Simulation summary

PBE0-D3(BJ) gives gaseous LaFCl2 a La-F distance (centre to ligand) of 2.066 Å, a La-Cl distance (centre to ligand) of 2.594 Å, an intrinsic atomic orbital charge on the central La of 1.34 e and a Bader charge on the central La of 2.17 e.
ωB97X-D3(BJ) gives gaseous LaF3⁻ (doublet, anion of: lanthanum trifluoride) a La-F distance (center to ligand) of 2.202 Å and a F-La-F angle of 109 degrees.